CoPdSn$_{2}$ in P-3m1, No. 164 by vdW-DF (remark: without LO-TO splitting) -> maximum zone-center phonon frequency (no LO-TO splitting) 186 cm^-1
mixed-valence perovskite CsAuBr₃, (001) biaxial strain, ε = -2.4% by DFT (r2SCAN) -> atomic volume 33 A^3/atom
BaTeF$_{6}$ in C2, No. 5 by WC -> E$_{form}$ -2.9 eV/atom
Y$_{2}$Sn in P4/nmm, No. 129 by DFT-PBEsol -> C44 34.00 GPa, VRH Poisson's ratio 0.246, polycrystalline longitudinal sound velocity 4.357 km/s, transverse elastic wave velocity in the polycrystal 2.529 km/s, Debye temperature from elastic constants 275.4 K
NaLuTe$_{2}$ in P6$_{3}$/mmc, No. 194 by hybrid DFT (HSE06) -> atomic volume 31 A^3/atom
Ga$_{2}$STe$_{2}$ in C2/m, No. 12, [001], [010] shear strain component = +3.6% by DFT (LDA) -> hole effective mass (harmonic mean over directions) 0.390 m0
ScZrRuIn in P4mm, No. 99 by BEEF-vdW (remark: without LO-TO splitting) -> maximum zone-center phonon frequency (no LO-TO splitting) 253 cm^-1
LuGeNO$_{2}$ in Imma, No. 74 by DFT-PBEsol -> E$_{form}$ -1.9 eV/atom
Mg$_{3}$ZnPb$_{2}$S$_{4}$Se$_{2}$ in P1, No. 1, biaxially strained by -1.5% in the (001) plane by TPSSh -> theoretical band-gap energy 2.4 eV
Sn$_{4}$H$_{6}$Cl$_{10}$Si$_{4}$ in P-1, No. 2 by r2SCAN+D3(BJ) -> CBM effective mass 1.11 m0
MoCoPt$_{6}$ in P4/mmm, No. 123 by DFT-PBEsol (remark: not the ground state) -> magnetic moment 0.0 μ_B/atom
VPt$_{3}$Se$_{5}$Te$_{3}$ in P3m1, No. 156 by optB88-vdW (remark: doubtful: it includes the strain energy of another functional's geometry) -> E$_{form}$ -0.4 eV/atom
TiMo$_{2}$ in P6$_{3}$/mmc, No. 194 by PET-OMat-S (machine-learned potential) -> Voigt–Reuss–Hill shear modulus 53.25 GPa, Hill-averaged Young's modulus 146.1 GPa, C11 278.1 GPa, C12 161.3 GPa, C13 144.0 GPa, C33 262.1 GPa
Sr$_{3}$MnN$_{3}$ in P6$_{3}$/m, No. 176, opposite spins on successive (0001) layers by DFT-PBEsol -> atomic volume 19 A^3/atom
CoRhPtNi in Pmmm by DFT (r2SCAN) -> atomic volume 13 A^3/atom
Ti$_{2}$MoGe$_{2}$Si$_{4}$ in C222, No. 21, biaxially strained by +1.5% in the (100) plane by AM05 -> theoretical band-gap energy 0.0 eV
K$_{2}$CaPbI$_{6}$ in Fm-3m, No. 225 by SCAN -> median energy of optical excitations 5.813 eV
La$_{2}$AgGa in Fm-3m, No. 225 by DFT (r2SCAN) -> atomic volume 28 A^3/atom
AuAlSnSe4 in C2, I-4 order by DFT (LDA) -> atomic volume 25 A^3/atom
Hf$_{2}$RuGe in P2$_{1}$/m, No. 11 by DFT (r2SCAN) -> E$_{form}$ -0.7 eV/atom
Li$_{4}$CdN$_{2}$ in C2/m, No. 12, biaxially strained by +1.2% in the (0001) plane by DFT-PBEsol -> strong-absorption onset (α = 10 μm⁻¹) 1.967 eV, power reflection coefficient at 589 nm 32.28 %, refractive index n (λ = 589 nm) 3.477, refractive index n (λ = 193 nm) 1.511, extinction coefficient at 193 nm 1.235
Mn$_{3}$Si in Pm-3n, No. 223, opposite spins on successive (111) layers by DFT-PBEsol -> calculated density 7.463 g/cc, mean nearest-neighbour (NN) spacing 2.269 Å [observed: Mn3Si (Fm-3m): density 6.72 g/cm³]
CrCl$_{2}$ in Cmc2$_{1}$, No. 36 by DFT (r2SCAN) (remark: not the ground state) -> magnetic moment 1.3 μ_B/atom
LaFe$_{2}$Ga in P6$_{3}$/mmc, No. 194, moments aligned ferromagnetically by DFT (r2SCAN) -> mean density of states in a window of roughly ±0.4 eV centred on E$_{F}$ 0.725 states/eV per atom, electron spin polarization in an energy window around E$_{F}$ -16.96 %, maximum spin magnetic moment on a single atom 2.583 μ_B